[rSCAN] GeSn7 (P-43m) (remark: doubtful: it includes the strain energy of another functional's geometry): energy of formation = 0.02 eV per atom
[DFT (PBEsol)] monoclinic PbCd₂S₃ (Cc), P1 ordering: energy of formation = -0.51 eV per atom
[PW91] rhombohedral V₃InO₆ (R3) (remark: doubtful: it includes the strain energy of another functional's geometry): energy of formation = -1.89 eV per atom
[DFT (PBE)] monoclinic FeNi₂B₃ (C2/m): energy of formation = -0.29 eV per atom
[WC] orthorhombic KCuH₂O₂ (Amm2) (remark: doubtful: it includes the strain energy of another functional's geometry): energy of formation = -0.75 eV per atom
[rev-vdW-DF2] cubic tin telluride: energy of formation = -0.31 eV per atom [experiment: formation enthalpy = -61.3 kJ/mol (298 K)]
[DFT (PBEsol)] tetragonal GeAlAsSe (P4/mmm): energy of formation = -0.25 eV per atom
[PET-OMat-S (machine-learned potential)] orthorhombic W₃Mo₂N₅ (Amm2): energy of formation = -0.29 eV per atom
[PBE+D3(BJ)] hexagonal SbNbAs₂I₂ (P6̄m2): energy of formation = -0.13 eV per atom
[WC] tetragonal Sr₃HfZrO₇ (I4mm) (remark: doubtful: it includes the strain energy of another functional's geometry): energy of formation = -3.41 eV per atom
[PBE+U] Sr2CoFeF9 (P21): energy of formation = -3.31 eV per atom
[PET-MAD-S 1.6 (machine-learned potential)] Mg3Hg2ZnTe6 (P3m1): energy of formation = -0.70 eV per atom
[r2SCAN meta-GGA] β-tin nitride: energy of formation = 0.21 eV per atom
[PET-OMAD-S (machine-learned potential)] monoclinic AlGa₃As₄ (Cm), ordered, space group Cm, 46% unlike pairs: energy of formation = -0.33 eV per atom
[r2SCAN meta-GGA] Nb2WMoSe8 (Pmm2) (remark: doubtful: it includes the strain energy of another functional's geometry): energy of formation = -0.80 eV per atom
[DFT (PBEsol)] trigonal Tl₂MoO₆ (P3̄1m): energy of formation = -1.18 eV per atom